Calculated properties

Task: estimate the r2SCAN meta-GGA result for hexagonal YNiPt3Cu (P-6m2, No. 187).
Answer: highest vibration at Γ, without the longitudinal shift 293 cm⁻¹ and lowest optical vibration -31 cm⁻¹